DFT results

AsGa<sub>2</sub>P (space group Cm, #8), +3% biaxial strain in the (010) plane, other dimensions held
functional: r²SCAN
strain energy per atom: 22.34 meV/atom
mean biaxial stress (tension positive): 5.200 GPa

CuMnSn (space group I4mm, #107), at 8 GPa
functional: PBEsol
magnetic moment: 1.0 μ_B/atom

FeSi-type ruthenium monosilicide, +2.4% uniaxial strain along [110]
functional: PBEsol
atomic volume: 13 Å^3/atom

In2PAs (space group P-3m1)
functional: PET-OMat-S (machine-learned potential)
atomic volume: 23 Å^3/atom

CsNbO<sub>4</sub>Rb<sub>2</sub> (space group Ama2, #40)
functional: HSE06
calculated electronic band gap: 4.6 eV

Br<sub>2</sub>O<sub>4</sub>Pb<sub>2</sub>SnTe (space group Amm2, #38)
functional: r²SCAN
direction-averaged hole mass m<sub>h</sub> (harmonic mean): 1.205 m_e

Bi<sub>4</sub>SSe<sub>7</sub> (space group Cm, #8), -2.4% uniaxial strain along [010]
functional: r2SCAN+D3(BJ)
calculated electronic band gap: 0.9 eV

MgN<sub>2</sub>Ti (space group P3m1, #156)
functional: DD-r2SCANH
calculated minimum direct band gap: 2.919 eV

Au<sub>2</sub>In<sub>3</sub>Pt (space group P4/mmm, #123)
functional: r²SCAN
lowest zone-center optical phonon frequency (negative if imaginary): 25.54 cm^-1

BiCoCu (space group F-43m, #216)
functional: optPBE-vdW
lowest zone-center optical phonon frequency (negative if imaginary): 119.0 cm^-1

Ni<sub>4</sub>Si<sub>3</sub>Sn (space group Cmm2, #35)
functional: PBEsol
lowest zone-center optical phonon frequency (negative if imaginary): 37.06 cm^-1

L12 InPt<sub>3</sub> (space group Pm-3m, #221), -1.6% uniaxial strain along [110]
functional: WC
density of states within about 0.2 eV of the Fermi energy: 0.758 states/eV per atom
mean magnitude of the group velocity on the Fermi surface: 3.930 10⁵ m/s

Pt<sub>2</sub>SnU<sub>2</sub> (space group P4/mbm, #127), +4.5% shear strain between [100] and [001]
functional: r²SCAN
magnetic moment: 1.0 μ_B/atom

Ni2Se3 (space group R-3m), on the lattice of Pd2Se3
functional: rVV10
density of states within about 0.2 eV of the Fermi energy: 0.763 states/eV per atom

Bi<sub>2</sub>O<sub>6</sub>U (space group P-3m1, #164), +2% biaxial strain in the (0001) plane
functional: r²SCAN
low-frequency dielectric constant: 49

HgSnSe (space group P3m1)
functional: PBEsol
atomic volume: 26 Å^3/atom

C<sub>3</sub>Si<sub>2</sub>W (space group P3m1, #156), at 6 GPa
functional: MACE-MPA-0 (machine-learned potential)
atomic volume: 11 Å^3/atom

C<sub>8</sub>H<sub>14</sub>O<sub>4</sub> (space group P1, #1)
functional: HSE06+D3(BJ)
remark: doubtful: the cell may not be fully relaxed
conduction-band effective mass: 6.01 m_e

MgNa<sub>4</sub>Se<sub>8</sub>Si<sub>2</sub>Zn (space group Amm2, #38), at 3 GPa
functional: MACE-MPA-0 (machine-learned potential)
atomic volume: 26 Å^3/atom

FeWO4 (space group P-1), on the lattice of CuWO4
functional: r²SCAN
average distance from each atom to its closest neighbor: 1.865 Å
mean distance d<sub>avg</sub> of the 4 nearest atoms from the Fe site: 2.019 Å

AlAs<sub>2</sub>Ga<sub>2</sub>Sb (space group P3m1, #156)
functional: WC
atomic volume: 25 Å^3/atom

Mn<sub>2</sub>Ni<sub>6</sub>PdPt<sub>5</sub>Ru<sub>2</sub> (space group Fmm2, #42)
functional: PET-OMat-S (machine-learned potential)
atomic volume: 13 Å^3/atom

CdPbSeTe (space group P3m1, #156)
functional: PET-OMAD-S (machine-learned potential)
atomic volume: 35 Å^3/atom

CsH<sub>3</sub>Sr (space group Pm-3m, #221)
functional: SevenNet-0 (machine-learned potential)
speed of sound (longitudinal, polycrystalline): 3.547 km s⁻¹
v<sub>t</sub> (polycrystal): 2.093 km s⁻¹
Debye temperature from elastic constants: 240.4 K

CdHg<sub>3</sub>S<sub>4</sub> (space group R3m, #160), +1.2% uniaxial strain along [11-20]
functional: r²SCAN
strain energy per atom: 0.498 meV/atom
uniaxial normal stress (compression negative): 0.531 GPa

Cu7Pb (space group I4/mmm), on the lattice of Fe7Pb
functional: optB86b-vdW
calculated electronic band gap: 0.0 eV

CaCl<sub>6</sub>CsSb (space group P312, #149)
functional: MACE-MPA-0 (machine-learned potential)
remark: without LO-TO splitting
highest-frequency Γ mode without LO–TO splitting: 257 cm^-1

SrPb5Se6 (space group C2/m)
functional: PBEsol
E<sub>form</sub>: -0.8 eV per atom

AlGa<sub>6</sub>PSb<sub>6</sub> (space group Imm2, #44), -1% biaxial strain in the (001) plane
functional: HSE06
calculated electronic band gap: 0.9 eV

Mo<sub>2</sub>Ru<sub>3</sub> (space group P3m1, #156), +1.5% uniaxial strain along [0001], other dimensions held
functional: PET-OMAD-S (machine-learned potential)
strain energy per atom: 4.726 meV/atom
uniaxial normal stress (compression negative): 7.043 GPa

Ru2O3 (space group Cmcm)
functional: r²SCAN
atomic volume: 10 Å^3/atom

Al<sub>3</sub>Ti<sub>4</sub> (space group P6/mmm, #191), +2% uniaxial strain along [11-20], other dimensions held
functional: r²SCAN
average distance from each atom to its closest neighbor: 2.582 Å
shortest bond length from Ti to its first coordination sphere: 2.274 Å
distance from titanium to the furthest atom in its first coordination sphere: 3.228 Å